First-principles data

monoclinic InBiO4 (P2/c) | DFT-r2SCAN | density: 8.22 g/cm³ | energy above competing phases: 28 meV/atom | cohesive energy: 3.97 eV/atom